First-principles data

1. Ca6Cr2N6H (space group No. 148): DFT-r2SCAN K/μ 1.38, longitudinal elastic wave velocity (vl) 7.45 km s⁻¹, transverse sound velocity 4.52 km s⁻¹, average sound velocity 5.00 km s⁻¹, Debye characteristic temperature 614 K, lower limit of lattice thermal conductivity 1.6 W/m·K
2. RuPd4Al5 (space group No. 123): DFT-r2SCAN (remark: metallic, and in good metals electrons carry most of the heat) K/μ 2.25, longitudinal elastic wave velocity (vl) 6.04 km s⁻¹, transverse sound velocity 3.19 km s⁻¹, average sound velocity 3.57 km s⁻¹, Debye characteristic temperature 441 K, lower limit of lattice thermal conductivity 1.2 W/m·K
3. 14H-SiC (space group P3m1): DFT-r2SCAN K/μ 1.12, longitudinal elastic wave velocity (vl) 12.4 km s⁻¹, transverse sound velocity 7.93 km s⁻¹, average sound velocity 8.72 km s⁻¹, Debye characteristic temperature 1192 K, lower limit of lattice thermal conductivity 3.3 W/m·K; vs observed: SiC (3C, F-43m): Debye temperature 1200 K; SiC (phase not stated): longitudinal speed of sound 12000 m/s (ceramic, sintered, typical value), transverse speed of sound 7.49 km/s
4. MgRh2Zn3 (space group No. 11): DFT-r2SCAN (remark: metallic, and in good metals electrons carry most of the heat) K/μ 2.91, longitudinal elastic wave velocity (vl) 4.87 km s⁻¹, transverse sound velocity 2.37 km s⁻¹, average sound velocity 2.66 km s⁻¹, Debye characteristic temperature 328 K, lower limit of lattice thermal conductivity 0.92 W/m·K
5. C8H16Au2N8Pt (space group P-1): r2SCAN+rVV10 K/μ 2.22, longitudinal elastic wave velocity (vl) 2.74 km s⁻¹, transverse sound velocity 1.46 km s⁻¹, average sound velocity 1.63 km s⁻¹, Debye characteristic temperature 222 K, lower limit of lattice thermal conductivity 0.66 W/m·K
6. ZrTa(PO4)3 (space group No. 161): DFT-r2SCAN K/μ 2.35, longitudinal elastic wave velocity (vl) 6.44 km s⁻¹, transverse sound velocity 3.36 km s⁻¹, average sound velocity 3.76 km s⁻¹, Debye characteristic temperature 455 K, lower limit of lattice thermal conductivity 1.2 W/m·K
7. LaPt4Al3 (space group No. 166): DFT-r2SCAN (remark: metallic, and in good metals electrons carry most of the heat) K/μ 2.31, longitudinal elastic wave velocity (vl) 4.37 km s⁻¹, transverse sound velocity 2.29 km s⁻¹, average sound velocity 2.56 km s⁻¹, Debye characteristic temperature 292 K, lower limit of lattice thermal conductivity 0.73 W/m·K
8. Ti2FeAl3 (space group No. 194): DFT-r2SCAN (remark: metallic, and in good metals electrons carry most of the heat) K/μ 1.27, longitudinal elastic wave velocity (vl) 7.76 km s⁻¹, transverse sound velocity 4.81 km s⁻¹, average sound velocity 5.30 km s⁻¹, Debye characteristic temperature 640 K, lower limit of lattice thermal conductivity 1.6 W/m·K
9. Cu2MnO5 (space group No. 2): r2SCAN+U K/μ 2.34, longitudinal elastic wave velocity (vl) 5.32 km s⁻¹, transverse sound velocity 2.78 km s⁻¹, average sound velocity 3.11 km s⁻¹, Debye characteristic temperature 400 K, lower limit of lattice thermal conductivity 1.1 W/m·K
10. Ba5Sr2Mg (space group No. 26): DFT-r2SCAN (remark: metallic, and in good metals electrons carry most of the heat) K/μ 1.59, longitudinal elastic wave velocity (vl) 2.37 km s⁻¹, transverse sound velocity 1.39 km s⁻¹, average sound velocity 1.54 km s⁻¹, Debye characteristic temperature 118 K, lower limit of lattice thermal conductivity 0.19 W/m·K
11. Ca2TiPt4Ga3 (space group No. 115): DFT-r2SCAN (remark: metallic, and in good metals electrons carry most of the heat) K/μ 3.17, longitudinal elastic wave velocity (vl) 4.15 km s⁻¹, transverse sound velocity 1.96 km s⁻¹, average sound velocity 2.20 km s⁻¹, Debye characteristic temperature 247 K, lower limit of lattice thermal conductivity 0.64 W/m·K
12. SnIrO4 (space group No. 65): DFT-r2SCAN K/μ 2.61, longitudinal elastic wave velocity (vl) 6.29 km s⁻¹, transverse sound velocity 3.17 km s⁻¹, average sound velocity 3.55 km s⁻¹, Debye characteristic temperature 469 K, lower limit of lattice thermal conductivity 1.4 W/m·K
13. SrCu2F8 (space group No. 12): r2SCAN+rVV10 K/μ 2.75, longitudinal elastic wave velocity (vl) 3.10 km s⁻¹, transverse sound velocity 1.53 km s⁻¹, average sound velocity 1.72 km s⁻¹, Debye characteristic temperature 214 K, lower limit of lattice thermal conductivity 0.60 W/m·K
14. Mn2FeGa (space group P4/mmm): DFT-r2SCAN (remark: metallic, and in good metals electrons carry most of the heat) K/μ 1.63, longitudinal elastic wave velocity (vl) 4.93 km s⁻¹, transverse sound velocity 2.87 km s⁻¹, average sound velocity 3.18 km s⁻¹, Debye characteristic temperature 400 K, lower limit of lattice thermal conductivity 1.1 W/m·K
15. Rb2Be2Si2O7 (space group No. 34): DFT-r2SCAN K/μ 2.30, longitudinal elastic wave velocity (vl) 5.26 km s⁻¹, transverse sound velocity 2.76 km s⁻¹, average sound velocity 3.09 km s⁻¹, Debye characteristic temperature 375 K, lower limit of lattice thermal conductivity 1.0 W/m·K
16. ZrMnAl (space group No. 38): DFT-r2SCAN (remark: metallic, and in good metals electrons carry most of the heat) K/μ 1.18, longitudinal elastic wave velocity (vl) 6.13 km s⁻¹, transverse sound velocity 3.87 km s⁻¹, average sound velocity 4.25 km s⁻¹, Debye characteristic temperature 490 K, lower limit of lattice thermal conductivity 1.2 W/m·K